At the vdW-DF-cx level, Te substituting for I (3-fold site) in Cs2Li3I5 in C2/m (6.67% Te) shows a total magnetic moment per cell of 1 μ_B and a maximum site-projected spin moment of 0.783 μ_B.
According to r2SCAN+D3(BJ), B$_{\mathrm{N}}$ in AgNCO in #11 (1/12 substitution) has a unit-cell parameter a of 3.305 Å, a cell length b of 6.153 Å, a cell length c of 5.670 Å, an average nearest-neighbor distance at the doped site of 1.462 Å and a change in average atomic volume of 1.385 %.
At the AM05 level, Ge$_{\mathrm{Al}}$ in InAl$_2$ in #164 (1/18 substitution) shows a near-Fermi-level density of states (DOS, window half-width ≈ 0.4 eV) of 0.413 states/eV per atom.
At the GGA-PBEsol level, the (0 1 0) surface plane of Y$_2$IrNi in #38 (d$_{slab}$ = 7.7 Å) shows a near-Fermi-level density of states (DOS, window half-width ≈ 0.2 eV) of 0.743 states/eV per atom.
According to rVV10, an ultrathin sheet of LaTe$_2$S in #63 (2-layer) has a near-Fermi-level density of states (DOS, window half-width ≈ 0.2 eV) of 0.187 states/eV per atom.
According to AM05, CuMn$_2$Sn$_2$ in #51 (remark: doubtful: it includes the strain energy of another functional's geometry) has an enthalpy of formation of 0.1 eV/atom.
According to HSE, the (1 0 0) surface plane of stannite Ag$_2$CdGeSe$_4$ (d$_{slab}$ = 14.7 Å) has a theoretical E$_g$ (direct) of 1.309 eV.
According to r²SCAN, B substituting for C in Zr3V3C in Fd-3m (1 in 4) has a substitution energy of 1.3 eV.
At the HSE12s level, the (10$\bar{1}$0) surface plane of La$_2$Pd$_6$Al in #164 (d$_{slab}$ = 9.9 Å) (remark: doubtful: it includes the strain energy of another functional's geometry) shows a surface energy σ of 1.3 J/m².
At the optB88-vdW level, Ca$_{\mathrm{Ru}}^{×}$ in Ca$_3$Ru$_4$Ga$_4$ in #217 (33-site supercell, all Δμ = 0 relative to the elemental phases) (remark: doubtful: it includes the strain energy of another functional's geometry) shows an energy of formation of 1.5 eV.
According to WC, the (10$\bar{1}$0) surface plane of Mg$_3$IrCu$_2$ in #164 (d$_{slab}$ = 11.4 Å) has a near-Fermi-level density of states (DOS, window half-width ≈ 0.2 eV) of 0.367 states/eV per atom.
At the GGA-PBEsol level, Cs$_3$SbTe$_3$ in #160 shows a mean atomic volume of 45 Å³ per atom.
According to HISS, the (010) surface of Y4N2S2Se in C2/m (3.8 Å film) has an electron affinity (EA) of 2.9 eV.
At the OFR2 level, Cl substituting for Se (site 1 of 2) in Sc5SbSe4 in C2/m (1 in 12) shows a near-Fermi-level density of states (DOS, window half-width ≈ 0.4 eV) of 0.604 states/eV per atom.
According to SevenNet-l3i5 (machine-learned potential), the (1 1 0) surface plane of NbMo$_2$ in #139 (d$_{slab}$ = 9.0 Å) has a surface energy σ of 2.3 J/m².
At the GGA-PBEsol level, a neutral H interstitial in Ba2Sr2Pd in P4/mmm (30-atom cell, from the pure elements) shows an energy of formation of -0.6 eV.